Simulation summary

When the (110) face of Wadsley–Roth WNb12O33 is calculated with r²SCAN, the surface energy γ is 0.85 J/m².
When the (001) face of Zr3MgCeN6 (space group Cmc2_1, No. 36) is calculated with r²SCAN (remark: may be polar), the surface energy γ is 1.40 J/m².
We ran r2SCAN+rVV10 on the (11-21) face of SnTiBa3S7 (space group P6_3, No. 173) and found that its surface energy γ is 0.65 J/m².
When the (10-15) surface of SrCaN (space group P3m1) is calculated with r2SCAN+rVV10, the surface energy γ is 0.65 J/m².
When the (001) face of Ca3P2O8 (space group P2_1/c, No. 14) is calculated with r²SCAN, the surface energy γ is 0.51 J/m².
When the (111) face of H-LaBO3 (space group P2_1/m, No. 11) is calculated with r²SCAN, the surface energy γ is 0.86 J/m².
When the (21-31) surface of Mg2Ni3Pt (space group R-3m) is calculated with r²SCAN, the surface energy γ is 1.77 J/m².
When the (011) face of W2CdCa11O12F12 (space group P1, No. 1) is calculated with r2SCAN+rVV10, the surface energy γ is 0.94 J/m².
We ran r²SCAN on the (101) face of Al2GaZnSiN5 (space group P2_1, No. 4) and found that its surface energy γ is 2.16 J/m².
We ran r²SCAN on the (112) surface of Ti3AlGeSi4 (space group I41/amd) and found that its surface energy γ is 1.73 J/m².
When the (103) surface of Mg4Te3Se (space group I-42m) is calculated with r2SCAN+rVV10, the surface energy γ is 0.61 J/m².
We ran r²SCAN on the (331) face of C15 Ni2Sc (spin-unpolarized) and found that its surface energy γ is 2.08 J/m².
When the (110) face of Ir2Pb2O7 pyrochlore is calculated with r²SCAN, the surface energy γ is 1.57 J/m².
When the (0001) face of Sc2Ca2O5 (space group P-3m1, No. 164) is calculated with r2SCAN+rVV10, the surface energy γ is 0.28 J/m².
We ran r2SCAN+rVV10 on the (10-10) face of Ga38As33 (space group P31m, No. 157) and found that its surface energy γ is 0.79 J/m².
When the (110) face of Mg3Se2S (space group Cmc2_1, No. 36) is calculated with r2SCAN+rVV10, the surface energy γ is 0.64 J/m².
We ran r²SCAN on the (40-41) face of Os2Re3ZrSc2 (space group R-3m, No. 166) and found that its surface energy γ is 2.70 J/m².
When the (001) face of Be2Ta3Si (space group Cmcm, No. 63) is calculated with r²SCAN, the surface energy γ is 3.04 J/m².
When the (011) face of Ta2Zr4BeBr12 (space group P-1, No. 2) is calculated with r2SCAN+rVV10, the surface energy γ is 0.24 J/m².
When the (110) face of Al2BaTe4 (space group Fddd, No. 70) is calculated with r2SCAN+rVV10, the surface energy γ is 0.41 J/m².
When the (010) surface of Y5Ge4Se14 (space group P1) is calculated with r2SCAN+rVV10, the surface energy γ is 0.49 J/m².
When the (101) face of NiZr3 (space group I-42m, No. 121) is calculated with r²SCAN, the surface energy γ is 1.75 J/m².
We ran r²SCAN on the (40-41) face of WZr15O9N16 (space group R3, No. 146) and found that its surface energy γ is 1.27 J/m².
When the (010) face of Sn7Cs24Sb2Te23 (space group P1, No. 1) is calculated with r²SCAN, the surface energy γ is 0.19 J/m².